DFT results

## PtS4Sn [P-4m2]
optB88-vdW results
formation energy: -0.54 eV per atom

## Cu4Ni4Ru [I4/mmm]
SevenNet-l3i5 (machine-learned potential) results
formation energy: 0.09 eV per atom

## BrC5Cl2I2N [P21/c]
rVV10 results
formation energy: -0.01 eV per atom

## Al4CoNi2W [P4/mmm]
LDA results
remark: doubtful: it includes the strain energy of another functional's geometry
formation energy: -0.38 eV per atom

## BiPd6Ti [P4/mmm]
HSE results
remark: doubtful: it includes the strain energy of another functional's geometry
formation energy: -0.59 eV per atom

## Cd4SSeTe2 [C2/m]
GGA-PBEsol results
formation energy: -0.35 eV per atom

## As2Ga3InP2 [P3m1]
PET-OMAD-S (machine-learned potential) results
formation energy: -0.29 eV per atom

## AsPuTe [P4/nmm]
r2SCAN-L results
remark: doubtful: it includes the strain energy of another functional's geometry
formation energy: -1.09 eV per atom

## B4InN2P3 [R3m]
LDA results
remark: doubtful: it includes the strain energy of another functional's geometry
formation energy: -0.29 eV per atom

## Al4CoNi2Pt [P4mm]
SevenNet-0 (machine-learned potential) results
formation energy: -0.74 eV per atom

## Sr3TiSnO7 [I4mm]
r²SCAN results
formation energy: -2.97 eV per atom

## ordered Sn0.1875Si0.8125 [R3m]
r2SCAN-L results
remark: doubtful: it includes the strain energy of another functional's geometry
formation energy: 0.12 eV per atom